1. AuAg [P2₁/m]: GGA-PBEsol mean distance d_avg of the 7 nearest atoms from the Ag site 2.867 Å